Calculated properties

[transition-state theory on HSE06-D3(BJ)//r²SCAN+rVV10] OH-terminated amorphous HfO₂ (6.7 OH nm⁻²), reaction [C3H3N2]H* + Hf(NMe2)4 → [C3H3N2]Hf(NMe2)3* + HNMe2 (Hf(NMe2)4 = tetrakis(dimethylamido)hafnium) at a full inhibitor layer of imidazole (bound by imidazole + OH* → C3H3N2* + H2O; 3.3 per nm²), 1.19 nm² surface unit cell, gas-phase pressure of 10 Pa (remark: not checked against measurements; one patch of a glass that a learned potential made; with estimated vibrations): log10 of the net rate per site in s⁻¹ at 150 °C, ignoring competing reactions = 4.1, log10 of the net rate per site in s⁻¹ at 250 °C, ignoring competing reactions = 4.0, log10 of the net rate per site in s⁻¹ at 350 °C, ignoring competing reactions = 3.1